{"compound": "nitrogen-substituted Hf0.5Zr0.5O2 in the antipolar orthorhombic Pbca structure (3.12% of anion sites substituted, compensating vacancies on 1.56% of oxygen sites)", "system": "in-plane lattice fixed to the polar phase's (111) plane at -2% biaxial strain, most stable orientation of this phase, one Hf16Zr16O61N2 special quasirandom structure", "method": "r2SCAN+rVV10", "ECN of Hf": 6.7, "mean bond length of hafnium atoms [angstrom]": 2.120, "ECN of Zr": 6.7, "mean bond length of zirconium atoms [angstrom]": 2.135, "ECN of O": 3.4, "mean bond length of oxygen atoms [angstrom]": 2.127}